Compound	Case	Method	Remark	In 1s XPS binding energy shift (initial-state approximation) referenced to the mean of all In sites in the defect-free film [eV]	Initial-state In 1s core-level binding energy shift relative to the same atom in the defect-free structure [eV]
amorphous InGaZnO4 (cooled at 3 K/ps)	In atom (bonded to 4 O and 1 H; to 5 O without the defect; 2.27 Å from the defect) at an O vacancy holding two H (charge +2; as one H on metal and a hydroxyl; the missing O was bonded to 2 In, 1 Ga and 1 Zn; nearest metals Ga at 1.9 Å, Zn at 2.1 Å, In at 2.3 Å, In at 2.5 Å and Zn at 3.3 Å)	r2SCAN	not checked against measurements; a learned potential made the glass; without the cell's charged background, about 0.2 eV higher per unit of positive charge; with the core hole its sign may differ	0.62	0.58